First-principles data

Within DFT-LDA, the (010) surface plane of orthorhombic iron tetraboride in No. 58 (film 7.9 angstroms in thickness) is found to have a magnetization M of 0.06 μB/atom.